Computed values

Crystal, Method, Remark, Result
rhombohedral KErS2 (10-14)/orthorhombic SrCaSn (001) interface, r2SCAN+rVV10, -, W_sep 0.69 J m-2; minimum atom–atom distance between film and substrate 2.89 Å; interface dipole (ID) -0.18 eV
trigonal BaZnO2 (01-12)/cubic Cu3TaTe4 (100) interface, r2SCAN+rVV10, -, W_sep 0.92 J m-2; minimum atom–atom distance between film and substrate 1.90 Å; interface dipole (ID) 0.12 eV
Ta-ended tungsten carbide-type TaN (0001) covered by Al (111), r2SCAN+rVV10, this method failed its lab check, W_sep 4.40 J m-2; work of adhesion (limited to the metal's work of cohesion) 2.06 J m-2; Young–Dupré contact angle 0 deg
NiSi (011) covered by Cr (110), r2SCAN+rVV10, this method failed its lab check, W_sep 3.49 J m-2; work of adhesion (limited to the metal's work of cohesion) 3.49 J m-2; Young–Dupré contact angle 83 deg